{"formula": "Rb2MnP4O12", "sg": "P21/c", "xc": "r2SCAN+U", "largest spin moment within a sphere [μB]": 4.30, "best other order less best altermagnet [meV per magnetic atom]": -0.9}
{"formula": "CrCuTe4", "sg": "No. 10", "xc": "r2SCAN+rVV10", "largest spin moment within a sphere [μB]": 3.07}